Formula, Space group, System, Theory, Remark, Average lateral strain [%]
TaGeSi, I4mm, +2% uniaxial strain along [110], PBE, -, -0.207
hafnium molybdenum nitride (HfMoN2), P-6, +3% uniaxial strain along [0001], PBE, -, -0.575
AgIn2 intermetallic, R3m, +0.75% uniaxial strain along [11-20], PBE, "doubtful: the cells may differ in a second way, such as a distortion that only some of them made, so their differences needn't come from the stated change", -0.084
Al3AsSb2, P3m1, -1.5% uniaxial strain along [11-20], PBE, -, 0.347
GaIn5Se5S, P3m1, -1.5% uniaxial strain along [1-100], PBE+D3(BJ), -, 0.416
barium platinum silicide (BaPtSi3), I4mm, -1% uniaxial strain along [001], PBEsol, -, 0.296
AlNb4C3 MAX phase, -, -0.75% uniaxial strain along [1-100], PBEsol, -, 0.192
lithium platinum fluoride (LiPtF6), R-3, -0.5% uniaxial strain along [0001], PBE, -, 0.223